First-principles data

r²SCAN+rVV10 predicts that CsTaSiS5 (space group P-1) has a formation energy per atom of -1.17 eV per atom.